two-step rhodium thermal ALD on a Rh(211) substrate with a Rh(hfacac)(CO)2–H2 pulse sequence, doses: 10 Pa for 2 s then 100 Pa for 10 s, with 5 s purges, hfac: hexafluoroacetylacetonate; a mean-field microkinetic model on rev-vdW-DF2 (worse than guessing on published processes) (remark: this model missed its lab check; every site acts as a step edge in the model; the precursor already loosens a ligand as it lands; the model has no sink for the precursor's carbon, so any that stays limits growth; no growth of Rh; that may be false, as this functional puts deposition too far uphill; not yet steady); net Rh growth per cycle (100 °C): 0.046 atoms/nm²
amorphous mixed oxide of indium, gallium and zinc in the atomic proportions 1:1:2, Ga atom (bonded to 4 O; 2.69 Å from the defect) at interstitial H (charge -1; as a hydroxyl; nearest metals Zn at 2.5 Å, Ga at 2.5 Å, Zn at 2.6 Å, Ga at 2.7 Å and Zn at 2.8 Å); r²SCAN (remark: not checked against measurements; a learned potential made the glass; metals trap two of the electrons, and in HSE06 such forms are almost never as stable as charge +1; includes a lasting rearrangement of the glass; without the cell's charged background, about 0.2 eV higher per unit of positive charge; with the core hole its sign may differ); initial-state Ga 1s binding-energy shift (relative to its element's mean in the defect-free film): -0.03 eV; initial-state Ga 1s binding-energy shift (relative to the same atom without the defect): 0.04 eV
extra H atom at an interstitial site near the amorphous Al2O3/amorphous SiO2 interface, 3.0 Å into the amorphous Al2O3 from interface 1, bonded to 1 O at charge +1, bonded to 2 Al at charge -1; HISS (remark: one site in one model; its depth differs with its charge; the same calculation in HSE06 missed its lab check); transition level above valence band of amorphous Al2O3 (+1/-1): 4.46 eV
aqueous cleavage of the Si-As bond of SiF3-AsH2 (a cluster model of arsenic-doped silicon) by water, 3 further explicit waters, in pure water, associative path; DLPNO-CCSD(T)/CBS//B3LYP-D4 plus ωB97M-V/SMD solvation (remark: this method missed its lab check; the change with temperature is unreliable); log10 of the Eyring rate per bond in s⁻¹ (80 °C, in pure water): 1.4; log10 of the Eyring rate per bond in s⁻¹ (160 °C, in pure water): 2.0
ferroelectric orthorhombic HfO2, N_O-H_i complex, charge +1, spin 1/2, on the O site with 3 Hf at a mean 2.10 Å, about C1 symmetry, nucleus: Hf with 6 O at 2.02 to 2.21 Å and 1 N at 2.49 Å, 2.49 Å from the atom with the most spin; PBEsol on HSE06 geometries (remark: this charge is never the stable one; the electron may be partly the host's own); net spin on the atom (in its Voronoi cell): 0.023 electrons
Mg substituted for Al at the (211) twin boundary of θ-phase CuAl2, most stable site, one solute atom per 0.74 nm²; r²SCAN; shortest Mg-Cu distance from the solute: 2.58 Å; shortest Mg-Al distance from the solute: 2.74 Å; Bader charge of the Mg solute: 1.60 e; Voronoi volume of the Mg solute: 16.0 Å³
the reaction cyclo[C(CH3)(NCH3)N(CH3)Si]* → SiC(CH3)(NCH3)2* on Ni/Si-terminated NiSi(010) (axes b < a < c); harmonic transition-state theory on RPBE//rev-vdW-DF2 (remark: the surface itself rearranges; a pose that displaces a surface atom is lower; the barrier may be far too high, as the path may not begin at the reactant's lowest pose); log10 of the backward rate constant in s⁻¹ (300 °C): 7.0
amorphous oxide of In and Zn in the atomic ratio 2:1, O atom (bonded to 2 In and 2 Zn; 2.80 Å from the defect) at an O vacancy (charge 0; the missing O was bonded to 3 In and 1 Zn; nearest metals In at 1.6 Å, In at 2.1 Å, In at 2.4 Å, Zn at 2.7 Å and In at 3.7 Å); r²SCAN (remark: such values missed their lab check; a learned potential made the glass; it may ionize in a larger cell); quadrupole coupling C_Q of ¹⁷O: 2.45 MHz; field-gradient asymmetry η: 0.46
amorphous mixed oxide of indium, gallium and zinc in the atomic proportions 1:1:4, O atom (bonded to 1 In and 3 Zn; 2.81 Å from the defect) at interstitial H (charge +1; as a hydroxyl; nearest metals Zn at 2.4 Å, Zn at 2.4 Å, Zn at 2.4 Å, Zn at 2.6 Å and In at 2.7 Å); r²SCAN (remark: such values missed their lab check; a learned potential made the glass; includes a lasting rearrangement of the glass); quadrupole coupling C_Q of ¹⁷O: 3.25 MHz; field-gradient asymmetry η: 0.53
amorphous oxide of In and Ga in the atomic ratio 2:1, O atom (bonded to 1 In and 2 Ga; 2.85 Å from the defect) at interstitial H (charge -1; as H on metal; nearest metals In at 1.8 Å, In at 2.0 Å, In at 2.1 Å, Ga at 3.2 Å and In at 3.5 Å); HSE06 on r2SCAN geometries (remark: such values missed their lab check; a learned potential made the glass; usually not the lowest form at this charge); quadrupole coupling C_Q of ¹⁷O: 5.09 MHz
initially bare rutile TiO2(110), after adsorbing 5.2 HBr per nm², removal of one surface atom as TiBr4(g), 1.15 nm² cell; RPBE//r2SCAN+rVV10 (remark: not checked against measurements; a rebuilt layer, which a real surface needn't reach; an upper bound; sensitive to the slab's thickness); removal energy (at the easiest site found, with any ligands taken from the surface): -0.82 eV
AlN, C_N-Ca_Al complex, charge +1, spin 1/2, about Cs symmetry, nucleus: Al with 3 N at 1.87 Å and 1 C at 1.97 Å, 3.3 Å from the atom with the most spin; r2SCAN on HSE06 geometries (remark: this charge is never the stable one; the isotropic part lacks core polarization); isotropic ²⁷Al hyperfine coupling a: 5.16 MHz; axial ²⁷Al hyperfine coupling b (A∥ = a + 2b): -1.20 MHz